Calculated properties

compound, system, method, remark, orders of magnitude by which uptake on W(110) is faster than on Ta2O5 at 150 °C
clean W(110) compared with amorphous Ta2O5 with an OH density of 4.7 nm⁻², "initial uptake of tetrakis(dimethylamido)hafnium after the inhibitor trimethoxy(propyl)silane (100 Pa; a full layer wherever it stays), 10 Pa precursor partial pressure", transition-state theory on optB88-vdW//r²SCAN+rVV10 (no better than guessing on published processes), "r2SCAN+rVV10 missed its lab check on sticking probabilities; first steps on ideal surfaces, not a film's selectivity; one patch of a glass that a learned potential made; the slab has a lower form; this approach missed its lab check on selectivity; uptake on Ta2O5 may be too high", -14.8